{"compound": "amorphous Si3N4 with 4.3 NH2 and 4.3 NH per nm²", "system": "TaCl5 adsorbed, 1.16 nm² cell", "method": "r2SCAN+rVV10", "remark": "includes a surface proton's move; one patch of a glass that a learned potential made; the slab has a lower form", "nearest-neighbour distance from the molecule's Ta to surface N [angstrom]": 2.02, "nearest-neighbour distance from the molecule's Cl to surface H [angstrom]": 2.18, "largest relative Ta–Cl bond length change (elongation) in the adsorbed molecule [%]": 8, "net molecular charge in the adsorbed state (Bader partitioning) [e]": -0.36}